First-principles data

HSE06@PBE predicts that tantalum pentoxide (Ta2O5) (I4/mmm) has a theoretical electronic band gap of 3.43 eV. As measured, Ta2O5 (phase not stated) has a band gap of 4.0 eV.
r²SCAN gives VTaO4 (P-4m2) a theoretical electronic band gap of 0.86 eV.
HSE06 gives LaScSi2O7 (C2) ((001)-plane biaxial strain: -3%) a theoretical electronic band gap of 6.63 eV.
HSE06 predicts that HfNiSi (F-43m) (+2.25% uniaxial strain along [001], other dimensions held) has a theoretical electronic band gap of 0.79 eV.